* pure-silica chabazite (SiO2): r²SCAN mean net atomic charge of Si from Bader analysis 3.37 e, mean net atomic charge of O from Bader analysis -1.68 e